| compound | space group | case | theory | average distance between the defect Cl atom and 2 neighboring Si atoms [Å] | net μ_spin [μB] |
|---|---|---|---|---|---|
| 4H-silicon carbide | P6_3mc, hexagonal | Cl-for-C substitution, polytype 4H, total charge Q = -1, local symmetry Cs | r2SCAN | 2.201 | 0 |